Simulation summary

| Crystal | Symmetry | System | Functional | Remark | Result |
|---|---|---|---|---|---|
| Ca6PtO8 | Fm-3m | neutral lithium interstitial (Li_{i}), 30-atom cell | vdW-DF2 | - | net spin magnetization integrated over the cell 1 μ_B; largest on-site spin moment 0.483 μ_B |
| ZrIrCuAl | F-43m | (110)-oriented surface, 8.9 Å film | DFT-LDA | - | WF 3.8 eV |
| HfTi2VO8 | Cm | neutral O vacancy (site 8 of 8), 36-atom cell, from the pure elements | DFT (PBEsol) | - | formation energy 3.9 eV |
| YAgS2 | C2 | (100) surface, 13.3 Å film | hybrid DFT (HSE06) | - | electron affinity χ 3.9 eV |
| Pt5PdSe12 | C2/m | - | TASK | - | DOS within ~0.4 eV of EF 0.134 states/eV per atom |
| LaSeO3F | P-1 | (100)-oriented surface, 9.2 Å film | DFT (r2SCAN) | - | surface energy σ 0.4 J/m^2 |
| NbVW2 | F-43m | - | MACE-MPA-0 (machine-learned potential) | - | Voigt–Reuss–Hill shear modulus 91.88 GPa; Young's modulus (Voigt–Reuss–Hill average) 249.1 GPa; C11 481.6 GPa; C12 189.3 GPa; C44 66.74 GPa; Poisson's ratio νH in the Hill approximation 0.355 |
| CoSe | - | sulfur on the selenium site (S_{Se}) in a sheet, 1 in 18 | hybrid DFT (HSE06) | doubtful: the cells may differ in a second way, such as a distortion that only some of them made, so their differences needn't come from the stated change | substitution energy E_sub -0.6 eV |